pristine Mo(100) after an uptake of 2.5 S atoms nm⁻², recoil ejection of Mo from the surface, kick along the outward normal to the Mo atom, which has 9 Mo-Mo and 1 Mo-S bonds to the surface and lies 0.98 Å below the highest atom, 0.79 nm² cell at 0 K, one trajectory after a recoil of 7.046 eV
functional: r2SCAN molecular dynamics
rise of the Mo (at 162.98 fs): 3.52 Å
rise of the Mo (at 209.69 fs): 4.04 Å
rise of the Mo (at 260.65 fs): 4.52 Å